Computed values

We ran the Boltzmann equation for a metal (r2SCAN, scaled by Ziman's formula, with PBEsol's spin-orbit correction) on monoclinic AsTe5Zr4 in #12 and found that its phonon-limited resistivity at 77 K by Ziman's formula in r2SCAN, with any correction for spin-orbit coupling is 35.91 μΩ cm. We ran r2SCAN+rVV10 on tetragonal As2KRh2 in #139 and found that its bulk modulus is 57 GPa. When trigonal Fe5Si in #164 is calculated with GGA-PBEsol, the mean spin polarisation of a current that phonons alone scatter is 53 %, the largest spin polarisation along any direction of a current that phonons alone scatter is 68 %, the size of the mean spin polarisation of a current that phonons alone scatter is 53 % and the phonon-limited resistivity at 300 K along the best direction is 17.69 μΩ cm. We ran HSE on orthorhombic Cu2MgS4Si in #31 and found that its theoretical least direct gap is 3.09 eV. Experiment gives it a band gap of 3.2 eV (orthorhombic). When LiZn2InTe4 in I-42m is calculated with r2SCAN+rVV10, the theoretical band gap is 1.8 eV. When NaZn2GaSe4 in I-42m is calculated with r²SCAN, the electronic permittivity behind the polarons is 5.79 and the static permittivity behind the polarons is 9.0. When tetragonal MgRu2Sc3 in #123 is calculated with r2SCAN, from the optical spectrum, the plasma energy of the free electrons is 4.68 eV. When SrPdTl2 in Cmcm is calculated with r2SCAN, intrinsic part, bands filled at 300 K, the spin Hall conductivity in r2SCAN with the spin along its own flow is 193 ħ/e S/cm and the spin Hall conductivity in r2SCAN is 374 ħ/e S/cm.